Simulation summary

When a Se vacancy with added N near the interface of amorphous Al2O3 on monolayer WSe2 (1.6 Å into the monolayer WSe2 from interface 1) is calculated with HISS (remark: one site in one model; includes a wider rearrangement of the stack; the same calculation in HSE06 missed its lab check), the CTL (0/-1) referenced to the VBM of single-layer WSe₂ is 0.42 eV.

We ran TASK on interstitially incorporated O close to where an amorphous HfO₂ film meets a single layer of WSe₂ (0.1 Å into the monolayer WSe2 from interface 1, bonded to 1 Hf + 1 Se at charge 0, bonded to 3 Hf at charge -2) (remark: one site in one model; one charge is only metastable; includes a wider rearrangement of the stack; the defect moves or rebonds away from this site; not converged with the cell's size; its depth differs with its charge; the same calculation in HSE06 missed its lab check) and found that its CTL (0/-2) referenced to the VBM of single-layer WSe₂ is -0.18 eV and its CTL (-1/-2) referenced to the VBM of single-layer WSe₂ is -1.14 eV.